According to r2SCAN, Mo4Rh3Ir2 [C2/m] has a colour CIELAB (L*) of 86, a colour CIELAB (a*) of 0.00, a colour CIELAB (b*) of 1 and a colour CIELAB (C*) of 1.
According to HSE06, Rb2NbI5Br [I4mm] has a calculated least direct gap of 1.42 eV.
According to r2SCAN, CaNi3PtB [P6/mmm] has a volume of 13 Å³/atom.
At the r2SCAN level, ZrPdSi3 [P2/m] shows an interband ε2 (3 eV) of 17 and an interband ε2 (5 eV) of 11.
According to r2SCAN, SrCaAu2Zn2 [P-3m1] has an interband ε2 (3 eV) of 4.7 and an interband ε2 (5 eV) of 4.8.
At the r2SCAN level, RhPd2Pt [P4/mmm] shows a volume of 15 Å³/atom.
According to HSE06, Tl2MnCl4 [P21/m] has a sizes of the largest moments within atomic spheres (Mn) of 4.29 μB.
According to r2SCAN+U, ZnCoSi2O6 [Pbca] has a nearest neighbours (Si–O) of 1.60 Å, a nearest neighbours (Co–O) of 1.99 Å and a nearest neighbours (Zn–O) of 2.04 Å.